Relaxed structures from a DFT study of an O vacancy near the interface of amorphous ZrO2 on amorphous Al2O3

They can include metastable forms and reference structures, such as a clean host or a free molecule. Learned potentials proposed many of the starting structures, and made any amorphous part.

A reaction's end (Al52H2O157Zr40, charge +2), relaxed in HSE06:
251
Lattice="11 0 0 0 11 0 0 0 23.5601" pbc="T T T"
Al 3.335 7.108 0.045
O 0.757 4.482 0.131
Zr 0.078 6.527 0.123
Zr 1.178 9.447 0.347
Zr 4.658 2.219 0.386
O 2.365 0.14 0.541
O 9.659 3.077 0.505
O 3.768 5.387 0.536
O 7.192 7.271 0.457
Zr 8.172 1.809 0.767
Zr 4.58 9.958 0.995
O 10.163 8.21 1.086
Zr 8.148 8.871 1.102
O 1.701 7.553 1.217
O 4.464 7.72 1.374
O 8.647 10.956 1.439
O 7.505 4.977 1.498
O 0.905 1.889 1.647
O 6.388 9.778 1.743
Zr 5.417 5.722 1.829
O 4.447 1.053 1.968
O 5.075 3.643 1.953
Zr 0.09 3.751 2.147
O 10.348 5.791 2.085
O 0.842 9.793 2.342
O 7.097 1.688 2.586
O 3.416 9.842 2.626
Zr 2.136 0.527 2.702
Zr 10.899 7.893 3.025
O 1.642 4.163 3.204
Zr 3.196 7.873 3.172
O 8.588 8.992 3.169
Zr 8.387 5.319 3.261
O 6.811 6.687 3.322
Zr 7.558 10.839 3.328
O 4.107 6.064 3.368
Zr 5.243 2.393 3.543
O 9.559 3.536 3.523
O 1.559 6.909 3.711
O 3.344 1.553 4.062
O 7.082 4.008 4.221
O 9.496 6.894 4.304
O 1.068 0.688 4.473
O 6.341 9.699 4.518
O 9.063 0.564 4.554
O 4.471 3.892 4.641
Zr 2.683 5.043 4.621
Zr 7.556 7.951 4.839
O 0.22 8.846 4.851
O 3.702 8.418 5.03
O 6.532 1.557 5.11
Zr 8.464 2.545 5.074
Zr 10.66 10.618 5.518
Zr 2.485 1.418 5.89
O 1.998 3.411 5.862
Zr 5.855 4.769 5.921
O 7.441 6.12 5.852
O 9.012 9.001 5.96
O 1.409 5.984 6.075
Zr 4.9 9.52 6.105
O 4.302 0.488 6.238
Zr 10.577 7.251 6.21
O 10.145 2.391 6.298
O 9.986 5.266 6.33
O 4.022 5.865 6.37
O 7.528 3.468 6.7
O 6.597 8.506 6.67
O 1.412 10.924 6.827
O 4.855 3.242 7.109
Zr 0.535 4.163 7.08
Zr 6.024 1.566 7.212
O 1.011 8.147 7.448
O 8.019 0.886 7.451
Zr 2.765 6.894 7.531
Zr 7.967 9.8 7.58
O 10.094 10.53 7.598
Zr 8.351 5.274 7.682
O 3.735 8.805 7.837
O 9.342 7.221 7.904
O 5.905 10.561 7.93
O 6.296 5.294 7.996
Zr 9.913 1.677 8.242
O 0.999 2.44 8.157
O 9.821 3.901 8.495
O 1.406 5.517 8.475
Zr 0.911 9.862 8.538
O 3.522 0.991 8.806
Zr 4.966 4.149 8.932
O 6.029 2.356 9.194
O 3.962 6.042 9.298
Zr 4.331 10.189 9.291
O 8.225 9.305 9.495
O 0.169 0.6 9.649
O 3.071 3.697 9.678
O 8.42 5.628 9.727
Zr 2.085 1.899 9.85
Zr 9.382 7.456 9.994
O 9.107 2.088 10.061
O 0.013 8.726 10.059
O 2.345 10.092 10.092
O 5.447 8.631 10.308
Zr 1.99 5.38 10.376
O 2.31 7.441 10.371
Zr 9.54 4.071 10.633
O 5.65 0.024 10.711
O 0.755 3.768 10.72
O 5.519 4.113 11.002
Zr 4.439 7.072 10.98
Zr 5.539 1.97 11.141
O 10.595 6.094 11.123
Zr 7.142 9.698 11.219
Zr 10.15 0.855 11.505
O 3.625 1.75 11.473
O 8.349 7.967 11.633
Zr 1.434 8.925 11.613
O 1.214 1.474 11.835
O 8.133 0.369 11.921
H 3.585 8.646 11.945
O 8.182 4.423 12.147
Al 6.48 4.834 12.25
O 3.199 5.851 12.177
O 6.128 6.569 12.159
O 10.094 2.746 12.271
Al 0.794 3.221 12.437
O 10.896 10.076 12.352
Al 2.684 1.298 12.939
O 6.41 2.163 12.944
Al 10.715 6.28 12.914
O 1.121 7.408 13.074
Al 7.473 7.383 13.119
H 3.636 8.374 13.132
O 6.813 9.136 13.16
O 0.588 4.798 13.299
O 2.125 10.468 13.384
Al 8.06 1.385 13.51
O 2.147 2.94 13.592
O 9.03 6.335 13.661
O 9.781 0.769 13.825
Al 2.672 6.439 13.798
O 4.179 0.741 13.873
O 6.563 4.681 14.021
Al 8.343 4.574 14.133
O 3.484 8.211 14.136
Al 0.28 10.685 14.085
Al 5.586 1.598 14.446
O 8.591 2.844 14.465
Al 3.543 10.16 14.513
O 4.343 5.935 14.649
O 6.979 0.503 14.696
Al 6.806 9.743 14.832
Al 1.456 4.038 14.917
O 6.744 7.335 14.896
O 0.809 1.185 15.095
Al 10.157 2.119 15.103
Al 4.926 7.559 15.216
Al 5.377 4.684 15.308
O 1.93 5.767 15.291
O 5.115 9.519 15.385
O 10.779 9.632 15.399
O 5.177 2.912 15.546
O 10.773 3.797 15.538
O 8.18 9.189 15.794
O 8.38 5.224 15.958
O 2.963 10.769 16.021
Al 8.18 7.311 16.077
O 2.332 3.154 16.22
Al 2.112 1.32 16.285
O 9.955 7.077 16.361
O 9.559 1.194 16.48
Al 9.28 10.399 16.549
Al 10.177 5.172 16.623
Al 0.031 8.447 16.687
O 4.366 7.43 16.861
Al 2.159 6.202 17.028
O 5.826 4.92 17.062
O 5.217 0.788 17.249
Al 4.318 10.319 17.215
Al 5.451 2.453 17.3
O 1.61 7.899 17.328
O 7.195 2.845 17.528
Al 7.612 4.647 17.509
O 0.636 5.488 17.564
Al 8.443 1.635 17.743
O 7.366 7.179 17.68
O 10.322 9.686 17.811
O 7.988 10.946 17.817
O 2.44 1.517 17.98
Al 2.508 3.359 18.002
Al 5.639 7.662 18.025
O 9.504 4.336 18.087
O 3.158 5.183 18.074
O 5.565 9.398 18.209
O 2.976 10.05 18.424
O 4.365 3.17 18.58
Al 4.873 4.999 18.633
Al 2.129 8.627 18.874
Al 6.952 10.171 18.961
O 1.13 3.539 19.147
O 9.092 2.027 19.301
Al 0.099 5.043 19.252
O 7.581 5.103 19.253
O 5.317 6.597 19.366
Al 10.68 10.358 19.415
Al 2.655 0.477 19.485
Al 8.015 6.912 19.469
O 9.752 6.774 19.658
O 0.835 0.606 19.773
Al 8.777 3.804 19.758
O 7.676 8.774 19.752
O 0.662 8.954 19.812
O 1.127 6.215 20.169
O 3.043 7.901 20.164
O 6.696 0.397 20.274
Al 0.976 2.293 20.388
O 5.325 4.424 20.431
O 2.729 1.984 20.479
Al 3.96 3.197 20.573
Al 0.01 7.524 20.593
O 9.426 10.751 20.556
Al 8.253 1.257 20.709
O 10.224 4.19 20.725
O 3.751 10.611 20.766
O 7.806 3.013 21.036
Al 2.697 6.29 20.992
Al 5.714 6.058 21.164
O 7.295 6.897 21.221
O 2.979 4.511 21.33
Al 5.278 0.26 21.429
Al 3.976 8.853 21.372
Al 7.265 8.638 21.476
O 5.05 2.21 21.587
O 5.675 9.332 21.699
Al 6.36 3.447 21.827
O 4.33 6.934 21.922
O 0.45 2.393 22.095
O 0.072 8.041 22.291
Al 9.546 10.61 22.306
O 8.494 1 22.475
Al 10.36 3.832 22.541
O 6.351 5.05 22.594
O 1.973 6.33 22.648
O 8.427 9.287 22.634
O 9.451 5.483 22.913
O 3.154 8.908 23.038
Al 2.511 4.524 23.098
O 0.088 10.921 23.051
O 5.145 0.339 23.202
O 2.784 2.757 23.427
Al 7.767 5.729 23.412
Al 1.292 1.51 23.464
O 6.595 2.675 23.477

A reaction's end (Al52H2O157Zr40, charge +2), relaxed in HSE06:
251
Lattice="11 0 0 0 11 0 0 0 23.5601" pbc="T T T"
Al 3.437 7.078 0.008
O 0.73 4.473 0.109
Zr 0.033 6.503 0.143
Zr 1.133 9.435 0.316
Zr 4.634 2.217 0.42
O 2.351 0.105 0.547
O 9.644 3.033 0.51
O 3.807 5.366 0.538
O 7.047 7.183 0.498
Zr 8.129 1.787 0.793
Zr 4.453 9.973 1.024
O 9.966 8.111 1.108
Zr 8.027 8.807 1.087
O 1.439 7.586 1.281
O 4.369 7.722 1.438
O 8.517 10.907 1.415
O 7.494 4.929 1.549
O 0.886 1.872 1.642
O 6.259 9.736 1.756
Zr 5.445 5.702 1.859
O 4.372 1.031 1.995
O 5.043 3.62 2.001
Zr 0.033 3.726 2.137
O 10.292 5.701 2.092
O 0.714 9.857 2.282
O 7.045 1.668 2.646
Zr 2.076 0.535 2.739
O 3.326 9.818 2.735
O 1.676 4.208 3.047
Zr 10.924 7.962 2.966
O 8.457 8.982 3.161
Zr 8.403 5.313 3.326
O 6.805 6.672 3.323
Zr 7.411 10.764 3.296
O 4.158 6.065 3.432
Zr 3.269 7.88 3.355
Zr 5.183 2.359 3.605
O 9.527 3.494 3.554
O 1.599 6.957 3.721
O 3.315 1.509 4.131
O 7.028 3.959 4.217
O 9.537 6.923 4.279
O 8.917 0.509 4.492
O 0.98 0.735 4.456
Zr 2.663 4.991 4.527
O 6.196 9.644 4.547
O 4.43 3.86 4.69
Zr 7.553 7.935 4.844
O 0.19 8.913 4.809
Zr 8.372 2.462 5.038
O 6.405 1.589 5.256
O 3.606 8.269 5.345
Zr 10.539 10.703 5.5
O 1.855 3.441 5.675
O 7.579 6.038 5.74
Zr 5.906 4.712 5.91
O 8.959 9.062 5.916
Zr 2.362 1.44 5.952
O 1.521 6.003 6.044
Zr 10.683 7.284 6.142
Zr 4.906 9.529 6.232
O 10.093 2.036 6.26
O 10.174 5.256 6.333
O 4.169 0.466 6.428
O 4.159 5.814 6.407
O 7.73 3.499 6.699
O 6.602 8.409 6.678
O 1.356 10.877 6.773
O 4.934 3.299 7.189
Zr 0.743 4.215 7.165
Zr 2.91 7.01 7.322
Zr 5.85 1.486 7.439
O 1.067 8.183 7.399
O 7.892 0.804 7.593
Zr 8.499 5.25 7.579
Zr 7.965 9.69 7.619
O 10.03 10.518 7.583
O 9.438 7.264 7.838
O 1.573 2.37 7.946
O 6.436 5.393 7.936
O 3.808 8.778 7.957
O 5.915 10.4 7.983
Zr 9.681 1.632 8.203
O 10.046 3.794 8.431
O 1.571 5.621 8.493
Zr 0.845 9.92 8.476
Zr 5.154 4.305 8.952
O 4.231 1.13 9.092
O 6.307 2.581 9.203
O 3.98 6.198 9.41
O 8.514 9.301 9.521
Zr 4.399 10.065 9.51
O 0.069 0.719 9.554
O 8.585 5.606 9.624
O 3.281 3.668 9.676
O 2.327 10.616 9.679
Zr 2.252 1.766 9.8
Zr 9.571 7.407 9.96
O 9.039 2.166 10.088
O 0.381 8.555 10.122
O 5.845 8.559 10.238
Zr 2.196 5.194 10.326
O 0.945 3.649 10.619
Zr 9.588 4.062 10.61
O 5.824 10.955 10.836
Zr 5.52 1.93 10.97
O 5.516 4.186 11.031
Zr 4.687 7.159 11.038
O 3.388 8.737 11.02
O 10.704 6 11.084
Zr 7.384 9.661 11.223
Zr 10.197 0.942 11.467
O 3.639 1.708 11.509
O 8.543 7.862 11.607
O 1.26 1.439 11.817
Zr 1.469 8.995 11.83
O 8.25 0.387 11.912
O 3.075 6.137 11.998
O 8.243 4.425 12.102
O 10.2 2.82 12.243
O 6.268 6.551 12.203
Al 6.546 4.78 12.274
O 10.903 10.14 12.328
Al 0.906 3.216 12.385
H 4.55 9.504 12.675
H 4.851 10.183 12.738
O 6.396 2.144 12.836
Al 10.761 6.234 12.868
Al 2.702 1.297 12.975
Al 7.627 7.347 13.135
O 1.04 7.482 13.067
O 0.724 4.812 13.229
O 7.098 9.108 13.167
O 2.119 10.457 13.373
Al 8.066 1.39 13.474
O 2.214 2.953 13.568
O 9.118 6.274 13.666
O 9.809 0.817 13.819
Al 2.746 6.577 13.781
O 4.127 0.78 13.962
O 6.628 4.646 14.032
O 3.502 8.195 14.089
Al 0.267 10.734 14.097
Al 8.401 4.572 14.174
Al 5.587 1.621 14.363
O 8.611 2.841 14.435
O 4.388 5.894 14.525
Al 3.586 10.039 14.454
O 6.973 0.506 14.636
Al 6.861 9.737 14.817
Al 1.512 4.083 14.877
O 6.792 7.316 14.884
O 0.85 1.207 15.067
Al 10.186 2.147 15.09
Al 4.908 7.566 15.131
O 1.975 5.822 15.25
Al 5.403 4.677 15.286
O 5.179 9.489 15.345
O 10.779 9.661 15.398
O 5.219 2.897 15.531
O 10.798 3.847 15.476
O 8.195 9.205 15.838
O 8.413 5.215 15.97
O 2.987 10.704 15.983
Al 8.181 7.339 16.101
Al 2.181 1.302 16.234
O 2.359 3.161 16.182
O 9.957 7.1 16.368
O 9.587 1.222 16.477
Al 10.205 5.195 16.619
Al 9.296 10.424 16.566
Al 0.041 8.468 16.687
O 4.35 7.36 16.793
O 5.834 4.922 17.043
Al 2.214 6.239 16.997
Al 4.302 10.313 17.203
O 5.231 0.763 17.324
Al 5.469 2.432 17.287
O 1.611 7.918 17.341
O 7.211 2.855 17.522
Al 7.615 4.659 17.507
O 0.673 5.51 17.542
Al 8.467 1.658 17.742
O 7.354 7.157 17.678
O 10.337 9.704 17.82
O 7.994 10.975 17.814
O 2.451 1.51 17.94
Al 2.516 3.357 17.968
Al 5.61 7.622 17.973
O 9.543 4.353 18.099
O 3.159 5.177 18.057
O 5.542 9.358 18.166
O 2.97 10.05 18.433
O 4.372 3.163 18.554
Al 4.866 4.98 18.611
Al 2.108 8.639 18.891
Al 6.903 10.196 18.913
O 1.14 3.538 19.122
Al 0.114 5.037 19.226
O 9.095 2.029 19.311
O 7.587 5.1 19.253
O 5.293 6.581 19.338
Al 10.666 10.366 19.435
Al 2.643 0.491 19.464
Al 8.001 6.928 19.456
O 9.733 6.799 19.659
O 7.659 8.807 19.708
O 0.823 0.621 19.756
Al 8.783 3.807 19.765
O 0.647 8.961 19.843
O 1.099 6.205 20.208
O 3.016 7.898 20.183
O 6.669 0.398 20.267
Al 0.957 2.307 20.379
O 5.31 4.412 20.42
O 2.716 1.996 20.458
Al 3.945 3.203 20.579
Al 10.984 7.526 20.61
O 9.412 10.752 20.583
Al 8.235 1.249 20.709
O 10.241 4.171 20.724
O 3.711 10.623 20.784
O 7.804 3.007 21.042
Al 2.672 6.288 21.018
Al 5.719 6.045 21.137
O 7.263 6.927 21.181
Al 5.251 0.263 21.442
O 2.965 4.514 21.355
Al 7.229 8.664 21.417
Al 3.951 8.869 21.366
O 5.029 2.207 21.602
O 5.644 9.347 21.676
Al 6.35 3.428 21.828
O 4.343 6.929 21.915
O 0.44 2.37 22.095
O 0.042 8.036 22.316
Al 9.484 10.594 22.336
O 8.436 0.988 22.49
Al 10.341 3.808 22.539
O 6.361 5.032 22.566
O 8.359 9.259 22.636
O 1.994 6.352 22.709
O 9.402 5.444 22.919
Al 2.501 4.522 23.125
O 3.139 8.877 23.058
O 0.036 10.912 23.064
O 5.099 0.326 23.227
O 2.767 2.748 23.443
Al 1.278 1.496 23.468
O 6.568 2.671 23.499
Al 7.739 5.67 23.464
